Simulation summary

GeN2OSi in Cm (2 + 2 superlattice) was studied in PET-MAD-S 1.6 (machine-learned potential), where its volume equals 13 Å³/atom.